DFT results

Calculations on tetragonal TmRh2Ge2 (space group I4/mmm, #139) with r2SCAN yield an imaginary part of the interband dielectric function at 3 eV of 9.5 and an imaginary part of the interband dielectric function at 5 eV of 8.0.

Calculations on tetragonal HfZrCu2 (space group P4/mmm, #123) with r2SCAN yield an imaginary part of the interband dielectric function at 0.5 eV of 51, an imaginary part of the interband dielectric function at 0.75 eV of 51, an imaginary part of the interband dielectric function at 1 eV of 42, an imaginary part of the interband dielectric function at 1.25 eV of 29, an imaginary part of the interband dielectric function at 1.5 eV of 19 and an imaginary part of the interband dielectric function at 2 eV of 14.

Calculations on trigonal Mg6IrAg2 (space group P-3m1, #164) with r2SCAN yield an imaginary part of the interband dielectric function at 0.5 eV of 58, an imaginary part of the interband dielectric function at 0.75 eV of 58, an imaginary part of the interband dielectric function at 1 eV of 28, an imaginary part of the interband dielectric function at 1.25 eV of 24, an imaginary part of the interband dielectric function at 1.5 eV of 26 and an imaginary part of the interband dielectric function at 2 eV of 18.

With r2SCAN, we obtain for tetragonal CaLa2Au3 (space group P4/mmm, #123) an imaginary part of the interband dielectric function at 3 eV of 3.8 and an imaginary part of the interband dielectric function at 5 eV of 7.9.

With r2SCAN, we obtain for tetragonal Ti3Ir2Zn (space group P4/mmm, #123) an imaginary part of the interband dielectric function at 3 eV of 15 and an imaginary part of the interband dielectric function at 5 eV of 13.

With r2SCAN, we obtain for tetragonal BaPd4P2 (space group P42/mnm, #136) an imaginary part of the interband dielectric function at 3 eV of 11 and an imaginary part of the interband dielectric function at 5 eV of 6.3.

Calculations on hexagonal CeRh3B2 (space group P6/mmm, #191) with r2SCAN yield an imaginary part of the interband dielectric function at 0.5 eV of 29, an imaginary part of the interband dielectric function at 0.75 eV of 26, an imaginary part of the interband dielectric function at 1 eV of 42, an imaginary part of the interband dielectric function at 1.25 eV of 34, an imaginary part of the interband dielectric function at 1.5 eV of 27 and an imaginary part of the interband dielectric function at 2 eV of 19.

With r2SCAN, we obtain for Pt9In2Bi (space group P4/mmm) an imaginary part of the interband dielectric function at 3 eV of 21 and an imaginary part of the interband dielectric function at 5 eV of 6.9.

With r2SCAN, we obtain for tetragonal AgIn3 (space group P4/mmm, #123) an imaginary part of the interband dielectric function at 3 eV of 4.3 and an imaginary part of the interband dielectric function at 5 eV of 1.5.

With r2SCAN, we obtain for cubic terbium phosphide (TbP) (space group Fm-3m, #225) an imaginary part of the interband dielectric function at 0.5 eV of 0.81, an imaginary part of the interband dielectric function at 0.75 eV of 5.0, an imaginary part of the interband dielectric function at 1 eV of 11, an imaginary part of the interband dielectric function at 1.25 eV of 11, an imaginary part of the interband dielectric function at 1.5 eV of 12 and an imaginary part of the interband dielectric function at 2 eV of 9.6.

Calculations on trigonal La2Cu7Al12 (space group P-3, #147) with r2SCAN yield an imaginary part of the interband dielectric function at 0.5 eV of 98, an imaginary part of the interband dielectric function at 0.75 eV of 55, an imaginary part of the interband dielectric function at 1 eV of 44, an imaginary part of the interband dielectric function at 1.25 eV of 42, an imaginary part of the interband dielectric function at 1.5 eV of 39 and an imaginary part of the interband dielectric function at 2 eV of 30.

With r2SCAN, we obtain for tetragonal Fe2NbAl (space group P4/mmm, #123) an imaginary part of the interband dielectric function at 0.5 eV of 48, an imaginary part of the interband dielectric function at 0.75 eV of 49, an imaginary part of the interband dielectric function at 1 eV of 35, an imaginary part of the interband dielectric function at 1.25 eV of 28, an imaginary part of the interband dielectric function at 1.5 eV of 32 and an imaginary part of the interband dielectric function at 2 eV of 27.